DFT results

With DD-RSH-CAM, we obtain for interstitial Cr in MgZn7Se8 [F-43m] (an ordered alloy) a shortest Cr–Se bond length, q = +2 of 2.69 Å and a shortest Cr–Se bond length, q = +1 of 2.56 Å.